{"formula": "K2Te3", "sg": "Pnma", "case": "at 300 K", "xc": "r²SCAN+rVV10", "phonon frequency below which 50% of the heat is carried [cm-1]": 25, "phonon frequency below which 90% of the heat is carried [cm-1]": 55}
{"formula": "tetragonal MgZnSe2", "sg": "P-4m2, No. 115", "case": "for T = 600 K", "xc": "r²SCAN+rVV10", "phonon frequency below which 50% of the heat is carried [cm-1]": 46, "phonon frequency below which 90% of the heat is carried [cm-1]": 99}
{"formula": "monoclinic MgFeGe2O6", "sg": "C2/c, No. 15", "case": "for T = 300 K", "xc": "r²SCAN+U", "phonon frequency below which 50% of the heat is carried [cm-1]": 69, "phonon frequency below which 90% of the heat is carried [cm-1]": 184}
{"formula": "rhombohedral Sn3Se4", "sg": "R-3m, No. 166", "case": "for T = 300 K", "xc": "r²SCAN+rVV10", "phonon frequency below which 50% of the heat is carried [cm-1]": 41, "phonon frequency below which 90% of the heat is carried [cm-1]": 77}